## NbWSSe3 (P3m1), +0.8% biaxial strain in the (0001) plane
r²SCAN+D3(BJ) results
remark: without LO-TO splitting
highest zone-center phonon frequency: 380 cm⁻¹

## tetragonal Rh₂InSn (P4/mmm)
HSE results
calculated band gap: 0.00 eV